Relaxed structures from a DFT study of Gd in place of Hf at the 180° domain wall on (110) in polar orthorhombic (Pca21) Hf0.5Zr0.5O2

They can include metastable forms and reference structures, such as a clean host or a free molecule. Learned potentials proposed many of the starting structures, and made any amorphous part.

The defect with the wall at one place (GdHf35O144Zr36, charge -1), relaxed in r2SCAN+rVV10:
216
Lattice="10.1258 0 0 5.0629 7.2776 0 0.0004 -2.2373 32.5797" pbc="T T T"
O 2.198 2.003 0.055
O 7.26 2.003 0.054
Zr 7.648 3.932 0.725
Zr 12.711 3.932 0.725
Zr 2.397 0.141 0.84
Zr 7.46 0.141 0.839
O 4.561 2.89 1.037
O 9.623 2.89 1.037
O 6.286 5.618 1.028
O 11.349 5.618 1.028
O 8.827 5.654 1.128
O 13.89 5.654 1.128
O 3.729 0.573 2.465
O 8.792 0.573 2.465
O 6.972 3.264 2.529
O 12.035 3.264 2.529
O 1.188 0.599 2.64
O 6.251 0.599 2.64
Hf 5.015 6.086 2.751
Hf 10.077 6.086 2.751
Hf 5.04 2.305 2.904
Hf 10.103 2.304 2.904
O 4.418 4.246 3.41
O 9.481 4.246 3.411
O 6.91 5.749 3.756
O 11.973 5.749 3.756
Zr 2.498 0.448 4.332
Zr 7.561 0.448 4.332
Zr 7.573 3.958 4.45
Zr 12.636 3.958 4.45
O 3.779 2.114 4.631
O 8.842 2.114 4.631
O 6.298 2.229 4.714
O 11.36 2.229 4.714
O 9.416 6.653 4.665
O 14.479 6.653 4.665
O 3.778 4.304 6.12
O 8.841 4.304 6.12
O 1.81 -0.167 6.159
O 6.873 -0.167 6.159
O 6.292 4.425 6.195
O 11.355 4.425 6.196
Hf 5.041 2.585 6.38
Hf 10.104 2.585 6.381
Hf 5.025 6.089 6.509
Hf 10.088 6.088 6.509
O 4.39 0.776 7.028
O 9.453 0.776 7.029
O 6.937 2.277 7.371
O 12 2.277 7.371
Zr 7.562 4.23 7.933
Zr 12.625 4.229 7.933
Zr 2.472 0.457 8.083
Zr 7.535 0.456 8.083
O 8.789 5.939 8.186
O 13.852 5.94 8.186
O 4.457 3.231 8.293
O 9.52 3.231 8.294
O 6.237 5.96 8.378
O 11.3 5.96 8.377
O 1.208 0.884 9.703
O 6.271 0.884 9.703
O 3.76 0.931 9.806
O 8.823 0.932 9.807
O 7.085 3.591 9.783
O 12.147 3.589 9.783
Hf 9.972 6.405 9.986
Hf 15.035 6.405 9.988
Hf 5.113 2.606 10.116
Hf 10.176 2.605 10.117
O 4.745 4.531 10.727
O 9.81 4.531 10.729
O 7.919 6.124 10.861
O 12.979 6.123 10.86
Zr 2.466 0.772 11.558
Zr 7.527 0.772 11.558
Zr 7.72 4.263 11.671
Zr 12.781 4.264 11.671
O 0.495 -0.268 11.848
O 5.555 -0.271 11.848
O 3.826 2.462 11.839
O 8.89 2.461 11.842
O 6.349 2.501 11.933
O 11.411 2.499 11.937
O 3.152 0.106 13.34
O 8.222 0.101 13.334
O 6.387 4.694 13.27
O 11.448 4.693 13.277
O 8.928 4.718 13.456
O 13.99 4.717 13.452
Hf 5.106 2.925 13.581
Hf 10.169 2.927 13.583
Hf 5.081 -0.855 13.731
Hf 10.148 -0.86 13.73
O 5.718 1.083 14.201
O 10.771 1.084 14.217
O 3.216 2.58 14.566
O 8.28 2.588 14.569
Zr 7.622 4.564 15.17
Zr 12.693 4.557 15.169
Zr 2.552 0.799 15.287
Zr 7.629 0.801 15.276
O 1.289 -1.042 15.44
O 6.354 -1.042 15.443
O 3.826 -0.921 15.529
O 8.898 -0.931 15.531
O 5.757 3.507 15.471
O 10.839 3.483 15.48
O 11.413 1.128 16.943
O 6.362 1.198 16.877
O 3.838 1.249 17.042
O 8.906 1.251 17.036
O 13.381 3.943 16.964
O 8.325 3.965 16.967
Hf 5.116 -0.562 17.194
Hf 10.155 -0.588 17.213
Hf 5.108 2.926 17.342
Hf 10.163 2.931 17.345
O 5.784 4.88 17.81
O 10.841 4.88 17.826
O 8.326 -0.916 18.235
O 3.302 -0.903 18.295
Zr 2.551 1.06 18.791
Zr 7.643 1.06 18.781
Zr 7.63 4.572 18.942
Zr 12.692 4.569 18.931
O 5.847 0.068 18.992
O 11.412 2.726 19.04
O 6.368 2.763 19.047
O 10.808 -0.008 19.128
O 8.911 2.85 19.16
O 3.847 2.856 19.175
O 3.064 0.517 20.64
O 8.295 0.462 20.618
O 11.455 4.785 20.604
O 6.327 4.93 20.594
O 8.817 4.918 20.715
O 13.947 5.051 20.704
Gd 5.09 -0.572 20.933
Hf 5.092 3.219 20.865
Hf 10.128 3.179 20.868
Hf 10.154 -0.558 20.987
O 10.771 1.385 21.522
O 5.852 1.498 21.506
O 3.282 2.886 21.936
O 8.332 2.871 21.976
Zr 12.682 4.85 22.444
Zr 7.608 4.851 22.456
Zr 2.537 1.096 22.578
Zr 7.619 1.085 22.582
O 1.262 -0.745 22.724
O 6.388 -0.755 22.849
O 8.905 -0.635 22.822
O 5.747 3.828 22.808
O 10.833 3.773 22.811
O 3.766 -0.627 22.902
O 11.402 1.423 24.265
O 6.342 1.46 24.266
O 8.29 4.25 24.289
O 13.354 4.26 24.283
O 8.891 1.536 24.384
O 3.827 1.55 24.378
Hf 5.088 -0.283 24.487
Hf 10.143 -0.289 24.49
Hf 5.08 3.232 24.626
Hf 10.138 3.228 24.628
O 5.751 5.184 25.144
O 10.782 5.171 25.169
O 3.234 -0.593 25.582
O 8.297 -0.598 25.552
Zr 2.553 1.362 26.084
Zr 7.612 1.368 26.084
Zr 7.615 4.885 26.202
Zr 12.666 4.885 26.196
O 5.771 0.286 26.444
O 10.825 0.286 26.445
O 6.327 3.044 26.369
O 11.392 3.035 26.364
O 8.873 3.149 26.48
O 3.811 3.158 26.473
O 3.247 0.765 27.936
O 8.305 0.758 27.932
O 6.342 5.217 27.886
O 11.405 5.214 27.888
O 8.891 5.343 27.971
O 13.951 5.345 27.963
Hf 5.072 3.507 28.123
Hf 10.137 3.505 28.124
Hf 5.088 -0.265 28.259
Hf 10.15 -0.267 28.259
O 5.731 1.705 28.795
O 10.793 1.703 28.797
O 8.249 3.201 29.148
O 13.311 3.202 29.146
Zr 7.614 5.152 29.685
Zr 12.677 5.151 29.684
Zr 2.577 1.38 29.832
Zr 7.64 1.379 29.831
O 1.319 -0.417 29.954
O 6.381 -0.418 29.952
O 10.724 4.149 30.061
O 5.659 4.151 30.059
O 3.868 -0.399 30.153
O 8.931 -0.399 30.152
O 3.838 1.804 31.475
O 8.901 1.803 31.474
O 6.349 1.85 31.574
O 11.412 1.849 31.575
O 8.091 4.507 31.551
O 13.154 4.508 31.551
Hf 5.201 0.046 31.738
Hf 10.264 0.046 31.738
Hf 5 3.528 31.864
Hf 10.062 3.527 31.865
O 0.305 -1.827 32.501
O 5.368 -1.827 32.501

The defect with the wall at one place (GdHf35O144Zr36, charge -1), relaxed in r2SCAN+rVV10:
216
Lattice="10.1258 0 0 5.0629 7.2776 0 0.0004 -2.2373 32.5797" pbc="T T T"
O 2.255 2.012 0.018
O 7.321 2.012 0.016
Zr 7.711 3.938 0.714
Zr 12.771 3.938 0.714
Zr 2.455 0.152 0.827
Zr 7.52 0.152 0.827
O 4.616 2.897 1.004
O 9.682 2.895 1.004
O 6.348 5.627 0.998
O 11.412 5.628 0.995
O 8.889 5.667 1.089
O 13.952 5.665 1.093
O 3.788 0.582 2.426
O 8.852 0.581 2.433
O 7.016 3.267 2.49
O 12.085 3.272 2.496
O 1.247 0.607 2.612
O 6.311 0.605 2.608
Hf 5.069 6.093 2.739
Hf 10.132 6.091 2.737
Hf 5.089 2.306 2.886
Hf 10.156 2.311 2.887
O 4.467 4.249 3.373
O 9.519 4.249 3.356
O 12.021 5.746 3.723
O 6.958 5.754 3.725
Zr 7.608 0.445 4.325
Zr 2.552 0.452 4.326
Zr 7.608 3.966 4.432
Zr 12.685 3.965 4.444
O 3.823 2.124 4.596
O 8.884 2.124 4.599
O 14.524 6.649 4.636
O 9.481 6.673 4.627
O 6.34 2.235 4.687
O 11.412 2.245 4.685
O 8.876 4.364 6.034
O 6.92 -0.169 6.12
O 1.849 -0.147 6.123
O 3.825 4.294 6.098
O 6.332 4.416 6.193
O 11.399 4.415 6.198
Hf 5.082 2.577 6.37
Hf 10.122 2.603 6.351
Hf 5.074 6.096 6.501
Hf 10.129 6.092 6.499
O 4.39 0.768 6.966
O 9.46 0.769 6.982
O 6.911 2.249 7.391
O 11.937 2.263 7.45
Zr 7.594 4.226 7.937
Zr 12.687 4.226 7.948
Zr 2.544 0.46 8.097
Zr 7.608 0.457 8.087
O 9.391 3.234 8.148
O 8.87 5.929 8.203
O 13.951 5.892 8.196
O 4.429 3.158 8.284
O 6.326 6.015 8.316
O 11.39 6.023 8.332
O 8.846 0.674 9.761
O 3.847 0.819 9.751
O 6.942 3.628 9.774
O 12.173 3.683 9.796
O 1.357 0.806 9.871
O 6.353 0.941 9.861
Hf 5.109 6.345 10.024
Hf 10.145 6.386 10.022
Hf 5.083 2.608 10.144
Gd 10.146 2.594 10.089
O 4.465 4.552 10.678
O 9.387 4.665 10.663
O 6.905 6.038 11.132
O 11.955 6.053 11.092
Zr 2.566 0.739 11.612
Zr 7.618 0.738 11.601
Zr 7.618 4.25 11.738
Zr 12.7 4.261 11.735
O 3.849 2.421 11.88
O 4.427 -0.284 11.964
O 9.468 -0.338 11.967
O 8.849 2.412 12.005
O 6.332 2.532 11.978
O 11.47 2.539 12.057
O 1.883 0.139 13.445
O 6.946 0.148 13.439
O 3.835 4.589 13.421
O 8.895 4.625 13.422
O 6.345 4.702 13.54
O 11.41 4.716 13.534
Hf 5.094 2.878 13.646
Hf 10.149 2.883 13.644
Hf 5.093 -0.879 13.783
Hf 10.162 -0.883 13.785
O 4.422 1.073 14.3
O 9.517 1.059 14.325
O 6.939 2.568 14.709
O 12.002 2.573 14.738
Zr 7.625 4.534 15.24
Zr 12.684 4.528 15.24
Zr 2.559 0.774 15.358
Zr 7.634 0.773 15.352
O 8.909 6.21 15.525
O 13.971 6.201 15.52
O 1.3 -0.963 15.636
O 6.362 -0.954 15.629
O 4.412 3.452 15.601
O 9.466 3.452 15.601
O 3.832 1.105 17.042
O 8.895 1.102 17.044
O 6.348 1.234 17.119
O 11.409 1.231 17.127
O 6.931 3.924 17.088
O 11.99 3.931 17.092
Hf 5.101 -0.605 17.278
Hf 10.163 -0.607 17.28
Hf 5.086 2.9 17.415
Hf 10.149 2.901 17.414
O 4.444 4.869 17.953
O 9.506 4.87 17.951
O 1.924 -0.911 18.303
O 6.988 -0.91 18.302
Zr 2.56 1.04 18.841
Zr 7.622 1.04 18.84
Zr 7.596 4.545 18.987
Zr 12.659 4.546 18.988
O 3.792 2.749 19.11
O 8.856 2.748 19.108
O 4.515 0.04 19.215
O 9.576 0.037 19.216
O 6.306 2.766 19.308
O 11.369 2.767 19.309
O 6.335 4.969 20.63
O 11.398 4.97 20.631
O 2.083 0.395 20.707
O 7.145 0.396 20.707
O 8.888 5.015 20.73
O 13.951 5.015 20.731
Hf 4.973 3.212 20.894
Hf 10.036 3.212 20.893
Hf 5.174 -0.584 21.02
Hf 10.237 -0.585 21.02
O 4.806 1.339 21.657
O 9.868 1.339 21.657
O 7.976 2.932 21.79
O 13.039 2.932 21.791
Zr 7.589 4.86 22.46
Zr 12.652 4.861 22.461
Zr 2.714 1.07 22.576
Zr 7.777 1.07 22.575
O 3.887 -0.731 22.763
O 8.95 -0.731 22.764
O 5.613 3.818 22.773
O 10.675 3.819 22.772
O 1.346 -0.695 22.864
O 6.409 -0.695 22.863
O 6.445 1.501 24.201
O 11.508 1.502 24.201
O 8.264 4.192 24.264
O 13.328 4.192 24.264
O 3.923 1.528 24.376
O 8.986 1.528 24.376
Hf 5.159 -0.263 24.486
Hf 10.222 -0.263 24.486
Hf 5.134 3.233 24.64
Hf 10.197 3.233 24.64
O 5.755 5.175 25.146
O 10.819 5.175 25.146
O 3.263 -0.6 25.491
O 8.326 -0.6 25.492
Zr 2.613 1.376 26.068
Zr 7.676 1.376 26.067
Zr 7.664 4.887 26.186
Zr 12.727 4.887 26.186
O 5.821 0.304 26.401
O 10.884 0.304 26.401
O 6.395 3.043 26.367
O 11.458 3.043 26.367
O 3.877 3.158 26.45
O 8.939 3.158 26.45
O 3.301 0.761 27.895
O 8.364 0.762 27.895
O 6.396 5.232 27.856
O 11.459 5.233 27.855
O 8.945 5.354 27.931
O 14.008 5.354 27.931
Hf 5.133 3.514 28.116
Hf 10.196 3.514 28.116
Hf 5.149 -0.26 28.245
Hf 10.211 -0.26 28.245
O 5.784 1.704 28.765
O 10.847 1.704 28.764
O 8.3 3.206 29.107
O 13.363 3.206 29.106
Zr 7.675 5.159 29.668
Zr 12.738 5.158 29.669
Zr 2.639 1.385 29.819
Zr 7.703 1.385 29.819
O 1.385 -0.41 29.921
O 6.448 -0.409 29.922
O 5.717 4.16 30.03
O 10.78 4.16 30.029
O 3.937 -0.389 30.113
O 9 -0.389 30.113
O 3.903 1.813 31.439
O 8.967 1.812 31.438
O 6.415 1.86 31.543
O 11.477 1.86 31.542
O 8.152 4.519 31.518
O 13.215 4.517 31.518
Hf 5.266 0.057 31.723
Hf 10.328 0.056 31.722
Hf 5.062 3.534 31.853
Hf 10.125 3.535 31.852
O 0.364 -1.818 32.465
O 5.429 -1.817 32.464

The defect with the wall at one place (GdHf35O144Zr36, charge -1), relaxed in r2SCAN+rVV10:
216
Lattice="10.1258 0 0 5.0629 7.2776 0 0.0004 -2.2373 32.5797" pbc="T T T"
O 2.204 2.003 0.046
O 7.267 2.003 0.046
Zr 7.656 3.931 0.724
Zr 12.719 3.931 0.724
Zr 2.405 0.142 0.839
Zr 7.467 0.142 0.839
O 4.567 2.89 1.03
O 9.63 2.889 1.03
O 6.295 5.619 1.02
O 11.358 5.619 1.02
O 8.836 5.655 1.119
O 13.899 5.655 1.119
O 3.737 0.573 2.457
O 8.8 0.573 2.457
O 6.977 3.264 2.52
O 12.04 3.264 2.52
O 1.196 0.599 2.633
O 6.259 0.599 2.633
Hf 5.022 6.085 2.75
Hf 10.085 6.085 2.75
Hf 5.046 2.303 2.902
Hf 10.109 2.303 2.902
O 4.423 4.245 3.4
O 9.486 4.245 3.4
O 6.918 5.748 3.747
O 11.98 5.748 3.747
Zr 2.504 0.446 4.332
Zr 7.567 0.446 4.331
Zr 7.579 3.957 4.449
Zr 12.641 3.957 4.45
O 3.784 2.114 4.624
O 8.847 2.114 4.624
O 6.302 2.229 4.705
O 11.365 2.229 4.705
O 9.423 6.653 4.658
O 14.486 6.653 4.658
O 3.786 4.304 6.111
O 8.849 4.304 6.111
O 1.815 -0.168 6.152
O 6.878 -0.168 6.151
O 6.299 4.425 6.188
O 11.362 4.425 6.189
Hf 5.047 2.583 6.378
Hf 10.111 2.583 6.38
Hf 5.031 6.088 6.508
Hf 10.094 6.088 6.508
O 4.395 0.774 7.019
O 9.456 0.774 7.019
O 6.941 2.275 7.362
O 12.006 2.275 7.361
Zr 7.568 4.229 7.928
Zr 12.631 4.229 7.931
Zr 2.478 0.456 8.084
Zr 7.539 0.456 8.084
O 8.794 5.939 8.18
O 13.855 5.939 8.179
O 4.46 3.229 8.284
O 9.524 3.229 8.287
O 6.241 5.961 8.37
O 11.304 5.962 8.37
O 1.214 0.884 9.697
O 6.276 0.883 9.701
O 3.764 0.932 9.8
O 8.826 0.931 9.798
O 7.084 3.592 9.77
O 12.148 3.588 9.772
Hf 9.979 6.409 9.988
Hf 15.038 6.407 9.988
Hf 5.115 2.604 10.112
Hf 10.181 2.601 10.115
O 4.742 4.53 10.712
O 9.816 4.532 10.715
O 7.923 6.131 10.853
O 12.979 6.124 10.852
Zr 2.466 0.77 11.566
Zr 7.536 0.765 11.565
Zr 7.729 4.268 11.656
Zr 12.78 4.264 11.666
O 0.48 -0.25 11.844
O 3.82 2.461 11.826
O 8.893 2.455 11.834
O 5.56 -0.268 11.851
O 6.354 2.496 11.925
O 11.413 2.498 11.929
O 6.401 4.746 13.2
O 3.164 0.114 13.349
O 8.213 0.086 13.347
O 11.448 4.682 13.269
O 8.936 4.713 13.438
O 13.994 4.71 13.436
Hf 5.115 2.936 13.559
Hf 10.161 2.914 13.583
Hf 5.083 -0.855 13.739
Hf 10.152 -0.863 13.733
O 5.72 1.087 14.233
O 10.785 1.081 14.213
O 3.259 2.577 14.625
O 8.293 2.562 14.571
Zr 7.636 4.555 15.145
Zr 12.669 4.556 15.154
Zr 2.547 0.782 15.31
Zr 7.614 0.779 15.299
O 5.831 3.575 15.339
O 1.295 -1.031 15.443
O 11.4 6.209 15.44
O 3.834 -0.943 15.537
O 10.799 3.49 15.478
O 8.898 -0.938 15.551
O 6.385 1.005 16.978
O 11.381 1.151 16.967
O 8.28 3.942 16.977
O 13.176 3.996 17
O 3.747 1.131 17.078
O 8.878 1.263 17.068
Hf 5.061 -0.607 17.236
Hf 10.15 -0.568 17.234
Gd 5.087 2.919 17.295
Hf 10.147 2.932 17.352
O 10.757 4.871 17.89
O 5.836 4.983 17.881
O 3.257 -0.917 18.341
O 8.335 -0.904 18.302
Zr 2.541 1.065 18.822
Zr 7.615 1.063 18.811
Zr 7.611 4.575 18.946
Zr 12.656 4.584 18.941
O 11.383 2.743 19.091
O 5.763 -0.015 19.178
O 10.803 0.04 19.175
O 6.384 2.733 19.215
O 8.901 2.854 19.183
O 3.764 2.862 19.263
O 6.336 4.949 20.628
O 11.396 4.912 20.626
O 3.224 0.462 20.657
O 8.287 0.471 20.651
O 13.948 5.038 20.746
O 8.887 5.024 20.751
Hf 5.085 3.206 20.851
Hf 10.141 3.2 20.853
Hf 5.071 -0.56 20.995
Hf 10.138 -0.555 20.992
O 5.72 1.381 21.536
O 10.816 1.395 21.51
O 8.303 2.886 21.921
O 3.24 2.891 21.951
Zr 7.607 4.858 22.448
Zr 12.674 4.852 22.448
Zr 2.549 1.1 22.571
Zr 7.598 1.1 22.565
O 6.327 -0.753 22.728
O 1.262 -0.744 22.733
O 8.873 -0.619 22.846
O 5.774 3.766 22.804
O 10.827 3.767 22.804
O 3.81 -0.629 22.853
O 6.343 1.422 24.265
O 11.406 1.426 24.263
O 8.304 4.259 24.279
O 13.372 4.268 24.282
O 3.827 1.548 24.372
O 8.887 1.55 24.365
Hf 5.083 -0.285 24.491
Hf 10.144 -0.282 24.488
Hf 5.082 3.227 24.623
Hf 10.145 3.226 24.623
O 5.757 5.183 25.128
O 10.819 5.181 25.13
O 3.241 -0.595 25.555
O 8.303 -0.593 25.554
Zr 2.553 1.364 26.083
Zr 7.617 1.364 26.082
Zr 7.616 4.882 26.195
Zr 12.68 4.883 26.197
O 5.769 0.283 26.44
O 10.83 0.285 26.439
O 6.334 3.042 26.354
O 11.398 3.043 26.356
O 3.817 3.153 26.47
O 8.88 3.152 26.47
O 3.25 0.76 27.926
O 8.313 0.76 27.926
O 6.345 5.214 27.876
O 11.408 5.214 27.878
O 8.893 5.344 27.959
O 13.956 5.345 27.959
Hf 5.078 3.504 28.123
Hf 10.141 3.504 28.123
Hf 5.093 -0.268 28.259
Hf 10.155 -0.268 28.259
O 5.738 1.703 28.786
O 10.801 1.703 28.786
O 8.253 3.2 29.137
O 13.316 3.2 29.137
Zr 7.619 5.15 29.682
Zr 12.682 5.15 29.683
Zr 2.584 1.378 29.831
Zr 7.647 1.378 29.831
O 1.326 -0.418 29.945
O 6.389 -0.418 29.945
O 3.876 -0.399 30.145
O 8.939 -0.399 30.145
O 5.665 4.151 30.052
O 10.728 4.15 30.052
O 3.847 1.804 31.466
O 8.91 1.804 31.466
O 8.098 4.508 31.543
O 13.161 4.508 31.543
O 6.357 1.85 31.567
O 11.42 1.85 31.567
Hf 5.209 0.046 31.737
Hf 10.272 0.046 31.737
Hf 5.008 3.527 31.863
Hf 10.07 3.527 31.864
O 0.312 -1.827 32.492
O 5.375 -1.827 32.492

The defect with the wall at one place (GdHf35O144Zr36, charge -1), relaxed in r2SCAN+rVV10:
216
Lattice="10.1258 0 0 5.0629 7.2776 0 0.0004 -2.2373 32.5797" pbc="T T T"
O 2.207 2.004 0.046
O 7.271 2.004 0.046
Zr 7.658 3.931 0.726
Zr 12.72 3.931 0.726
Zr 2.407 0.142 0.838
Zr 7.47 0.142 0.838
O 4.572 2.892 1.03
O 9.634 2.892 1.03
O 6.298 5.619 1.019
O 11.361 5.619 1.02
O 8.838 5.655 1.118
O 13.901 5.654 1.118
O 3.743 0.574 2.451
O 8.805 0.574 2.451
O 6.979 3.263 2.523
O 12.043 3.263 2.523
O 1.2 0.598 2.635
O 6.263 0.598 2.635
Hf 5.024 6.084 2.748
Hf 10.086 6.085 2.749
Hf 5.05 2.305 2.901
Hf 10.113 2.305 2.902
O 4.42 4.244 3.4
O 9.483 4.244 3.4
O 6.913 5.741 3.75
O 11.974 5.741 3.751
Zr 2.508 0.447 4.33
Zr 7.571 0.446 4.33
Zr 7.582 3.96 4.454
Zr 12.644 3.96 4.456
O 3.785 2.115 4.622
O 8.848 2.115 4.622
O 6.302 2.238 4.711
O 11.365 2.24 4.712
O 9.42 6.644 4.652
O 14.483 6.645 4.651
O 1.815 -0.157 6.131
O 6.878 -0.158 6.133
O 3.786 4.301 6.122
O 8.849 4.3 6.122
O 6.302 4.415 6.222
O 11.365 4.415 6.227
Hf 5.039 2.58 6.379
Hf 10.103 2.58 6.382
Hf 5.035 6.089 6.506
Hf 10.099 6.09 6.508
O 4.367 0.761 6.986
O 9.431 0.761 6.987
O 6.891 2.265 7.403
O 11.956 2.266 7.402
Zr 7.567 4.227 7.96
Zr 12.63 4.226 7.967
Zr 2.503 0.465 8.084
Zr 7.567 0.465 8.085
O 8.841 5.907 8.22
O 13.903 5.908 8.218
O 9.42 3.149 8.302
O 4.359 3.151 8.297
O 6.291 6.019 8.316
O 11.355 6.02 8.324
O 3.785 0.806 9.733
O 8.844 0.799 9.739
O 1.233 0.938 9.813
O 6.299 0.932 9.819
O 6.869 3.625 9.776
O 11.933 3.624 9.782
Hf 5.051 6.365 10.011
Hf 10.109 6.372 10.012
Hf 5.028 2.593 10.138
Hf 10.093 2.59 10.143
O 4.383 4.564 10.633
O 9.458 4.564 10.641
O 6.963 6.072 10.953
O 12.001 6.062 10.988
Zr 2.501 0.732 11.569
Zr 7.569 0.728 11.572
Zr 7.546 4.247 11.696
Zr 12.592 4.24 11.717
O 8.789 2.445 11.808
O 3.721 2.45 11.796
O 4.468 -0.255 11.922
O 9.539 -0.26 11.918
O 6.244 2.46 11.996
O 11.299 2.465 12.006
O 6.283 4.711 13.251
O 11.32 4.663 13.33
O 2.035 0.094 13.407
O 7.089 0.074 13.412
O 8.819 4.708 13.432
O 13.877 4.721 13.409
Hf 4.916 2.92 13.597
Hf 9.961 2.903 13.626
Hf 0.048 -0.901 13.761
Hf 5.101 -0.89 13.762
O 9.803 1.027 14.356
O 4.778 1.053 14.386
O 2.856 2.624 14.497
O 7.903 2.615 14.501
Zr 7.514 4.548 15.181
Zr 12.575 4.546 15.183
Zr 7.711 0.742 15.313
Zr 2.643 0.769 15.327
O 5.554 3.674 15.35
O 3.813 -1.042 15.479
O 8.882 -1.046 15.498
O 10.578 3.516 15.487
O 1.282 -0.966 15.568
O 6.323 -1.034 15.563
O 6.432 1.063 16.942
O 11.427 1.209 16.936
O 8.156 3.872 16.993
O 13.074 3.903 17.008
O 3.794 1.115 17.097
O 8.919 1.235 17.1
Hf 5.078 -0.591 17.233
Hf 10.166 -0.555 17.239
Gd 5.096 2.923 17.338
Hf 10.136 2.932 17.382
O 10.694 4.867 17.931
O 5.781 4.985 17.944
O 3.223 -0.92 18.307
O 8.299 -0.919 18.265
Zr 2.546 1.075 18.818
Zr 7.619 1.069 18.81
Zr 12.644 4.581 18.942
Zr 7.601 4.582 18.953
O 11.383 2.74 19.125
O 5.754 0.002 19.157
O 10.795 0.061 19.163
O 8.898 2.854 19.192
O 6.39 2.729 19.255
O 3.763 2.862 19.272
O 8.279 0.462 20.645
O 11.396 4.927 20.628
O 6.336 4.963 20.64
O 3.217 0.457 20.651
O 8.887 5.029 20.75
O 13.948 5.042 20.744
Hf 5.085 3.214 20.861
Hf 10.142 3.206 20.859
Hf 5.072 -0.554 20.992
Hf 10.14 -0.55 20.991
O 5.711 1.379 21.543
O 10.806 1.394 21.519
O 8.299 2.888 21.923
O 3.234 2.893 21.952
Zr 7.61 4.863 22.45
Zr 12.676 4.858 22.448
Zr 2.549 1.102 22.571
Zr 7.599 1.102 22.565
O 1.265 -0.741 22.739
O 6.329 -0.75 22.73
O 3.814 -0.625 22.848
O 8.877 -0.616 22.842
O 5.775 3.769 22.808
O 10.827 3.772 22.805
O 6.346 1.425 24.265
O 11.409 1.43 24.264
O 8.306 4.262 24.28
O 13.374 4.271 24.282
O 3.828 1.55 24.371
O 8.889 1.552 24.364
Hf 5.085 -0.282 24.49
Hf 10.147 -0.279 24.489
Hf 5.084 3.229 24.626
Hf 10.147 3.229 24.624
O 5.758 5.185 25.131
O 10.82 5.184 25.131
O 3.242 -0.592 25.553
O 8.305 -0.59 25.552
Zr 2.556 1.366 26.084
Zr 7.62 1.366 26.081
Zr 7.618 4.885 26.195
Zr 12.682 4.886 26.197
O 5.77 0.286 26.44
O 10.832 0.288 26.439
O 6.336 3.044 26.355
O 11.4 3.045 26.357
O 3.819 3.155 26.47
O 8.882 3.154 26.47
O 3.251 0.761 27.926
O 8.315 0.762 27.926
O 6.347 5.216 27.877
O 11.41 5.217 27.877
O 8.896 5.346 27.958
O 13.958 5.346 27.958
Hf 5.08 3.506 28.123
Hf 10.143 3.506 28.123
Hf 5.095 -0.266 28.259
Hf 10.158 -0.266 28.259
O 5.739 1.704 28.786
O 10.803 1.704 28.786
O 8.256 3.202 29.137
O 13.319 3.202 29.137
Zr 7.622 5.152 29.682
Zr 12.684 5.152 29.683
Zr 2.586 1.38 29.831
Zr 7.65 1.38 29.831
O 1.329 -0.416 29.945
O 6.392 -0.416 29.945
O 3.878 -0.398 30.144
O 8.941 -0.398 30.144
O 5.668 4.152 30.052
O 10.731 4.152 30.052
O 3.849 1.804 31.466
O 8.912 1.804 31.466
O 8.101 4.509 31.543
O 13.163 4.509 31.543
O 6.36 1.85 31.567
O 11.423 1.85 31.567
Hf 5.211 0.047 31.736
Hf 10.274 0.047 31.736
Hf 5.01 3.527 31.863
Hf 10.073 3.527 31.863
O 0.315 -1.826 32.492
O 5.378 -1.826 32.492
